Computed values

At the SOGGA level, the (100) facet of CoAlGe (P4/nmm) (t$_{film}$ = 5.8 Å) shows a calculated VBM–CBM gap of 0.00 eV.
At the LDA level, a sheet of InGaSTe (R3m) (1 layer) shows a calculated minimum direct band gap of 1.464 eV.